Relaxed structures from a DFT study of interstitial H at the In core of the perfect 60° dislocation in InP (F-43m)

They can include metastable forms and reference structures, such as a clean host or a free molecule. Learned potentials proposed many of the starting structures, and made any amorphous part.

The defect in the dipole's cell (HIn288P288, charge -1), relaxed in r2SCAN:
577
Lattice="19.6787 -20.5315 -0.9592 23.5939 20.5315 0.4259 0 0 16.707" pbc="T T T"
In 26.36 -2.975 -0.179
P 23.936 -3.836 -0.117
In 19.035 -2.974 -0.091
P 16.698 -3.884 0.028
P 21.722 -7.25 0.11
P 29.117 -7.167 0.099
In 24.131 -6.395 0.061
P 21.522 -17.526 0.225
In 23.979 -16.65 0.211
P 24.144 -14.083 0.225
In 26.591 -13.245 0.224
P 26.654 -10.658 0.181
In 21.785 -9.81 0.194
In 29.092 -9.785 0.2
In 16.906 -6.421 0.204
P 11.416 -0.63 0.228
In 16.809 -16.681 0.29
In 19.349 -13.239 0.27
P 19.385 -10.683 0.263
In 31.601 -6.359 0.271
P 16.953 -14.127 0.351
In 14.624 -9.851 0.405
P 14.551 -7.322 0.412
In 12.056 -3.083 0.447
P 12.246 -10.716 0.547
P 31.909 -3.738 0.469
In 9.829 -6.617 0.648
In 34.447 -2.921 0.565
P 42.161 -0.456 0.618
P 35.022 -0.395 0.728
In 37.49 0.434 0.653
P 7.415 -7.332 0.778
P 9.8 -4.129 0.8
P 38.005 2.957 0.796
In 5.364 -2.929 0.942
In 35.858 7.299 0.905
In 33.448 4.062 0.961
P 33.441 6.569 1.018
In 1.332 0.473 1.128
P 31.084 3.2 1.082
In 31.019 10.683 1.12
P 6.04 -0.442 1.152
In 8.569 0.389 1.163
P 9.21 2.901 1.192
P 11.773 6.255 1.249
In 28.657 7.355 1.184
P 28.62 9.879 1.221
In 11.791 3.61 1.268
In 26.443 3.881 1.33
P 26.307 6.428 1.3
In 14.196 7.187 1.331
P 14.23 9.791 1.297
In 23.882 10.705 1.32
In 26.352 14.157 1.316
P 14.905 -0.559 1.443
P 16.845 2.953 1.425
P 24.1 2.963 1.435
In 19.25 3.824 1.447
P 19.11 6.388 1.38
In 21.513 7.252 1.365
P 21.488 9.814 1.359
In 16.663 10.647 1.361
P 16.773 13.224 1.395
P 23.958 13.259 1.371
In 19.209 14.084 1.414
P 26.556 16.706 1.415
P 19.502 16.64 1.529
In 21.93 17.549 1.49
P 29.336 -0.433 1.625
In 17.244 0.403 1.598
In 24.516 0.427 1.639
P 22.149 -0.462 1.669
In 22.658 -2.989 1.942
P 20.274 -3.849 2.009
P 27.697 -3.797 1.972
In 31.423 0.859 1.982
In 15.482 -3.006 2.091
P 25.388 -7.231 2.167
In 20.491 -6.399 2.19
In 27.82 -6.374 2.174
In 30.133 -2.88 2.173
In 20.357 -16.656 2.319
In 22.945 -13.225 2.314
P 22.999 -10.659 2.285
P 30.283 -10.72 2.311
In 25.423 -9.806 2.262
P 18.112 -7.277 2.29
P 17.938 -17.568 2.371
P 20.528 -14.098 2.353
In 15.805 -13.239 2.45
In 18.192 -9.824 2.355
P 32.778 -7.219 2.404
P 15.81 -10.7 2.481
In 13.361 -6.483 2.513
In 35.247 -6.42 2.517
P 13.208 -3.964 2.514
In 11.05 -9.914 2.651
P 11.016 -7.406 2.718
P 35.509 -3.847 2.671
In 37.995 -3.004 2.653
P 38.578 -0.482 2.742
In 41.025 0.433 2.711
In 6.292 -6.441 2.886
In 8.776 -3.174 2.917
In 34.032 0.674 2.856
In 36.944 3.913 2.897
P 6.378 -3.907 3.01
P 34.549 3.158 3.031
P 37.012 6.441 2.98
In 32.257 7.369 3.123
P 2.456 -0.42 3.215
In 4.922 0.47 3.239
In 29.91 4.05 3.185
P 32.22 9.882 3.192
P 9.518 -0.732 3.281
P 5.48 2.999 3.257
In 7.99 3.803 3.277
P 8.106 6.388 3.278
P 29.864 6.559 3.26
In 10.572 7.192 3.325
In 27.448 10.729 3.322
In 13.546 0.257 3.409
P 13.13 2.839 3.377
P 27.638 3.008 3.419
P 15.454 6.357 3.436
In 25.104 7.295 3.384
P 25.068 9.842 3.396
In 13.028 10.703 3.375
P 27.489 13.266 3.389
P 20.5 2.968 3.548
In 15.548 3.773 3.49
In 22.879 3.842 3.507
P 22.73 6.398 3.451
In 17.875 7.223 3.469
P 17.874 9.796 3.455
In 20.291 10.66 3.457
P 20.386 13.224 3.502
In 22.796 14.118 3.474
In 25.46 17.595 3.525
P 23.049 16.671 3.576
P 18.517 -0.46 3.722
In 20.887 0.424 3.715
In 28.076 0.486 3.682
P 25.749 -0.47 3.754
In 26.343 -2.99 4.022
P 23.924 -3.843 4.055
In 19.02 -2.977 4.062
In 24.121 -6.401 4.242
P 16.686 -3.889 4.193
P 21.714 -7.254 4.286
P 29.097 -7.184 4.298
P 31.574 -3.568 4.339
P 21.516 -17.529 4.403
In 23.974 -16.652 4.388
P 24.14 -14.085 4.403
In 19.345 -13.242 4.447
In 26.587 -13.249 4.403
P 19.382 -10.686 4.439
P 26.647 -10.663 4.361
In 21.782 -9.814 4.372
In 29.086 -9.796 4.387
In 16.905 -6.423 4.376
In 31.528 -6.227 4.427
P 11.417 -0.632 4.405
In 16.803 -16.684 4.468
P 16.95 -14.129 4.528
In 14.622 -9.853 4.581
P 14.55 -7.324 4.586
In 12.057 -3.084 4.624
P 12.244 -10.718 4.723
In 34.21 -2.905 4.682
In 9.83 -6.617 4.825
P 42.143 -0.46 4.797
In 37.459 0.429 4.833
P 34.983 -0.414 4.909
P 7.416 -7.334 4.955
P 9.801 -4.129 4.978
P 37.998 2.951 4.973
In 5.376 -2.929 5.121
In 33.443 4.059 5.144
In 35.856 7.297 5.083
P 33.439 6.566 5.197
P 6.046 -0.442 5.33
In 8.574 0.389 5.341
In 1.32 0.47 5.306
P 31.083 3.187 5.261
In 31.02 10.682 5.298
P 9.213 2.902 5.369
In 11.794 3.61 5.446
P 11.774 6.256 5.428
In 28.657 7.355 5.362
P 28.621 9.879 5.397
In 26.422 3.904 5.481
P 26.3 6.445 5.463
In 14.193 7.199 5.512
In 21.518 7.246 5.542
P 14.221 9.81 5.482
P 21.496 9.806 5.538
In 16.656 10.661 5.539
In 23.888 10.698 5.496
P 23.968 13.251 5.548
In 26.359 14.154 5.493
P 14.905 -0.561 5.62
P 16.848 2.947 5.604
P 24.087 2.966 5.599
In 19.253 3.817 5.626
P 19.116 6.38 5.561
P 16.746 13.242 5.578
In 19.19 14.087 5.593
P 26.571 16.701 5.596
P 19.439 16.648 5.707
In 21.887 17.547 5.667
P 22.121 -0.459 5.828
P 29.293 -0.427 5.818
In 17.246 0.397 5.776
In 24.486 0.428 5.798
In 22.595 -2.989 6.085
P 20.227 -3.861 6.166
P 27.652 -3.798 6.156
In 31.386 0.847 6.194
P 25.369 -7.24 6.35
In 15.485 -3.009 6.266
In 25.415 -9.813 6.444
In 20.481 -6.406 6.366
In 27.792 -6.369 6.363
In 30.099 -2.895 6.37
P 17.929 -17.573 6.549
In 20.349 -16.661 6.496
P 20.522 -14.103 6.53
In 22.94 -13.231 6.492
P 22.992 -10.666 6.463
P 30.282 -10.718 6.492
In 18.186 -9.83 6.531
P 18.103 -7.284 6.465
In 15.8 -13.244 6.626
P 32.72 -7.14 6.558
P 15.804 -10.705 6.658
In 13.362 -6.484 6.689
In 35.198 -6.38 6.689
P 13.211 -3.965 6.691
In 11.051 -9.914 6.828
P 35.354 -3.801 6.81
In 37.886 -2.999 6.816
P 11.017 -7.407 6.896
P 38.546 -0.488 6.92
In 41.001 0.429 6.888
In 34.007 0.666 7.041
In 6.295 -6.441 7.063
In 8.782 -3.174 7.097
In 36.937 3.907 7.074
P 6.385 -3.907 7.19
P 34.545 3.148 7.21
P 37.007 6.436 7.156
In 32.258 7.369 7.303
P 2.455 -0.423 7.386
In 4.921 0.468 7.412
P 5.48 2.998 7.432
In 29.912 4.048 7.365
P 29.866 6.559 7.437
P 32.221 9.882 7.37
P 9.523 -0.731 7.46
In 7.991 3.803 7.453
P 8.107 6.388 7.455
In 10.573 7.194 7.504
In 27.45 10.729 7.499
In 13.006 10.763 7.541
In 13.551 0.257 7.588
P 13.133 2.84 7.555
P 27.605 3.079 7.574
P 15.457 6.357 7.609
P 22.732 6.394 7.63
In 17.878 7.224 7.643
In 25.104 7.295 7.561
P 17.876 9.798 7.625
P 25.071 9.841 7.575
In 20.293 10.659 7.629
P 27.492 13.265 7.568
In 22.797 14.113 7.645
P 20.502 2.964 7.728
In 15.551 3.773 7.666
In 22.882 3.838 7.685
P 20.387 13.222 7.668
P 23.045 16.667 7.732
In 25.456 17.593 7.692
In 27.997 0.574 7.803
P 18.517 -0.463 7.902
P 25.7 -0.457 7.902
In 20.888 0.42 7.896
In 26.193 -3 8.122
P 23.807 -3.861 8.194
In 19.019 -2.981 8.243
In 24.102 -6.408 8.423
P 16.684 -3.891 8.372
P 26.643 -10.667 8.54
P 21.698 -7.266 8.464
P 29.086 -7.187 8.471
P 21.515 -17.532 8.577
In 16.795 -16.689 8.647
In 23.973 -16.655 8.563
P 24.138 -14.089 8.579
In 26.585 -13.251 8.579
In 19.339 -13.248 8.625
P 19.373 -10.693 8.616
In 21.772 -9.824 8.551
In 29.081 -9.794 8.566
In 16.903 -6.426 8.554
In 31.497 -6.174 8.631
P 31.442 -3.519 8.604
P 11.421 -0.631 8.586
P 16.944 -14.134 8.705
In 14.621 -9.856 8.759
P 14.548 -7.327 8.764
In 12.064 -3.084 8.804
P 12.243 -10.722 8.9
In 34.121 -2.906 8.919
In 9.832 -6.617 9.003
P 42.143 -0.463 8.962
In 37.441 0.424 9.018
P 7.418 -7.331 9.133
P 34.961 -0.423 9.095
P 9.807 -4.129 9.158
P 37.989 2.946 9.151
In 5.372 -2.929 9.296
In 33.441 4.048 9.325
In 35.854 7.293 9.261
P 31.086 3.171 9.436
P 33.439 6.558 9.375
P 6.045 -0.442 9.505
In 8.574 0.39 9.517
In 1.319 0.468 9.475
P 9.213 2.903 9.545
In 28.659 7.357 9.538
In 31.021 10.685 9.475
In 11.795 3.613 9.623
P 11.775 6.259 9.605
P 26.298 6.458 9.647
P 14.219 9.821 9.628
P 28.623 9.882 9.576
In 26.412 3.921 9.667
P 19.118 6.382 9.737
In 14.192 7.209 9.675
In 21.52 7.246 9.721
P 21.495 9.807 9.714
In 16.653 10.673 9.701
In 23.889 10.695 9.675
P 16.744 13.253 9.721
P 23.966 13.25 9.724
In 26.357 14.154 9.669
P 14.911 -0.561 9.801
P 16.852 2.948 9.782
P 24.087 2.964 9.782
In 19.258 3.817 9.806
In 19.187 14.09 9.752
P 19.436 16.651 9.826
P 26.565 16.702 9.767
In 21.882 17.546 9.816
P 29.19 -0.303 9.89
P 22.121 -0.46 10.015
In 17.252 0.397 9.958
In 24.488 0.423 9.979
P 27.407 -3.848 10.208
In 22.589 -2.991 10.276
P 20.223 -3.863 10.355
In 15.493 -3.008 10.449
In 31.359 0.806 10.354
P 25.353 -7.26 10.528
In 20.477 -6.409 10.546
In 27.773 -6.375 10.521
In 29.744 -2.777 10.508
P 22.983 -10.676 10.641
In 25.404 -9.825 10.623
P 18.099 -7.287 10.644
P 17.933 -17.573 10.724
In 20.351 -16.663 10.672
P 20.52 -14.106 10.707
In 22.937 -13.238 10.669
P 30.289 -10.713 10.666
In 18.183 -9.833 10.709
P 32.755 -7.168 10.701
In 15.796 -13.249 10.804
P 15.802 -10.709 10.835
In 35.222 -6.375 10.845
In 13.364 -6.483 10.867
P 13.217 -3.963 10.871
P 35.458 -3.807 10.946
In 11.053 -9.913 11.005
In 37.944 -3.002 10.958
P 11.018 -7.405 11.073
P 38.571 -0.487 11.086
In 41.015 0.429 11.057
In 6.293 -6.44 11.24
In 33.99 0.63 11.235
In 8.781 -3.174 11.273
In 36.926 3.895 11.254
P 37.004 6.427 11.334
P 6.382 -3.906 11.365
P 34.534 3.121 11.393
In 29.919 4.05 11.531
In 32.259 7.373 11.476
P 32.223 9.886 11.547
P 9.522 -0.731 11.636
P 2.454 -0.422 11.559
In 4.92 0.469 11.587
P 5.481 2.999 11.608
In 7.991 3.805 11.63
P 8.108 6.389 11.632
P 29.868 6.562 11.612
P 13.134 2.841 11.731
In 10.573 7.201 11.681
In 27.449 10.73 11.677
In 13.02 10.757 11.698
P 27.49 13.267 11.745
In 13.551 0.257 11.765
P 27.604 3.103 11.76
In 15.552 3.778 11.839
P 15.455 6.363 11.776
P 22.733 6.396 11.811
In 17.876 7.231 11.815
In 25.107 7.293 11.751
P 17.87 9.806 11.791
P 25.07 9.84 11.758
In 20.288 10.665 11.801
P 20.38 13.229 11.835
In 22.792 14.116 11.817
P 20.508 2.965 11.91
In 22.889 3.84 11.868
P 23.036 16.671 11.893
In 25.45 17.594 11.862
In 27.995 0.604 11.974
P 18.526 -0.461 12.087
P 25.716 -0.469 12.086
In 20.899 0.421 12.085
In 26.195 -3.027 12.319
P 23.806 -3.864 12.396
In 19.033 -2.978 12.438
P 21.697 -7.267 12.643
P 29.154 -7.138 12.624
In 24.102 -6.414 12.6
P 16.696 -3.887 12.558
In 23.978 -16.65 12.74
P 26.662 -10.653 12.713
In 21.773 -9.823 12.727
In 29.099 -9.753 12.733
In 16.906 -6.423 12.734
P 31.988 -3.66 12.738
P 21.521 -17.529 12.753
In 16.804 -16.686 12.822
P 24.146 -14.083 12.755
In 19.342 -13.246 12.801
In 26.594 -13.24 12.756
P 19.374 -10.692 12.794
In 31.638 -6.189 12.817
P 11.42 -0.63 12.762
P 16.947 -14.132 12.882
In 14.624 -9.852 12.936
P 14.551 -7.324 12.942
In 12.063 -3.083 12.981
P 12.247 -10.717 13.077
P 42.153 -0.46 13.137
In 9.831 -6.616 13.18
In 34.398 -2.983 13.16
In 37.478 0.428 13.189
P 7.417 -7.331 13.31
P 9.805 -4.128 13.334
In 29.706 -2.712 13.348
P 35.036 -0.44 13.264
P 38.002 2.95 13.328
In 35.859 7.299 13.437
In 5.366 -2.928 13.47
In 33.448 4.066 13.494
P 31.091 3.199 13.612
P 33.443 6.572 13.55
P 6.042 -0.442 13.681
In 8.571 0.39 13.692
In 1.327 0.47 13.652
P 9.212 2.903 13.721
In 28.66 7.356 13.714
In 31.02 10.685 13.651
In 11.794 3.613 13.798
P 11.775 6.258 13.779
P 26.304 6.445 13.837
In 14.194 7.206 13.849
P 14.221 9.813 13.799
P 28.622 9.881 13.753
In 26.353 14.156 13.845
In 26.43 3.903 13.874
P 19.115 6.387 13.911
In 21.518 7.251 13.898
P 21.49 9.812 13.888
In 16.654 10.671 13.876
In 23.885 10.7 13.852
P 16.751 13.252 13.893
P 23.96 13.255 13.899
In 19.193 14.094 13.929
P 26.558 16.705 13.941
P 14.911 -0.559 13.978
P 16.851 2.951 13.957
P 24.097 2.963 13.967
In 19.257 3.822 13.981
P 19.457 16.654 14
In 21.898 17.549 13.991
P 29.241 -0.282 14.054
In 17.252 0.401 14.135
P 22.145 -0.459 14.205
In 24.514 0.425 14.155
P 27.587 -3.781 14.415
In 22.63 -2.988 14.492
In 31.414 0.831 14.48
P 20.254 -3.853 14.55
In 15.493 -3.006 14.628
P 25.394 -7.23 14.695
In 20.484 -6.402 14.726
In 27.824 -6.34 14.665
In 20.361 -16.656 14.848
In 22.946 -13.225 14.844
P 23 -10.661 14.815
P 30.29 -10.715 14.836
In 25.423 -9.802 14.789
P 18.106 -7.281 14.823
P 17.943 -17.566 14.901
P 20.529 -14.098 14.883
In 18.188 -9.827 14.887
P 32.807 -7.234 14.904
In 15.801 -13.244 14.981
P 15.806 -10.704 15.013
In 13.363 -6.482 15.044
P 13.217 -3.962 15.048
In 35.266 -6.419 15.052
In 11.052 -9.913 15.181
P 11.018 -7.405 15.25
P 35.617 -3.86 15.211
In 38.063 -3.005 15.184
In 41.039 0.435 15.239
P 38.602 -0.477 15.268
In 6.29 -6.44 15.416
In 8.774 -3.174 15.448
In 34.034 0.646 15.362
In 36.935 3.904 15.426
P 6.375 -3.905 15.54
P 37.009 6.434 15.511
P 34.542 3.138 15.561
P 2.454 -0.421 15.739
In 29.912 4.049 15.706
In 32.257 7.372 15.653
P 32.221 9.885 15.723
P 9.517 -0.731 15.811
In 4.92 0.47 15.765
P 5.481 2.999 15.786
In 7.99 3.804 15.806
P 8.108 6.388 15.808
P 29.865 6.559 15.79
H 31.484 -3.311 15.889
In 13.546 0.258 15.939
P 13.131 2.841 15.907
In 10.572 7.199 15.854
In 25.107 7.293 15.93
P 25.067 9.841 15.934
In 13.039 10.702 15.897
In 27.447 10.73 15.853
P 27.486 13.267 15.921
P 27.637 3.02 15.954
In 15.548 3.778 16.014
In 22.888 3.84 16.046
P 15.452 6.362 15.954
P 22.732 6.397 15.987
In 17.873 7.23 15.991
P 17.869 9.804 15.969
In 20.286 10.666 15.979
P 20.381 13.231 16.015
In 22.792 14.121 15.996
In 25.452 17.595 16.042
P 20.507 2.969 16.086
P 23.038 16.676 16.078
In 28.07 0.492 16.199
P 18.529 -0.458 16.263
P 25.747 -0.461 16.286
In 20.903 0.425 16.26
